Computed values

amorphous InGaZnO4, O atom (bonded to 2 Ga and 2 Zn; to 1 In, 2 Ga and 2 Zn without the defect; 2.69 Å from the defect) at an O vacancy holding one H (charge -1; as H on metal; the missing O was bonded to 1 In and 3 Ga; nearest metals Ga at 2.0 Å, Ga at 2.2 Å, Ga at 2.5 Å, In at 2.5 Å and In at 2.9 Å) by r²SCAN (remark: not checked against measurements; a learned potential made the glass; metals trap two of the electrons, and in HSE06 such forms are almost never as stable as charge +1; without the cell's charged background, about 0.2 eV higher per unit of positive charge; with the core hole its sign may differ) -> O 1s binding energy shift without final-state effects, relative to the O average in the defect-free film -0.05 eV, initial-state O 1s core-level binding energy shift relative to the same atom in the defect-free structure 0.04 eV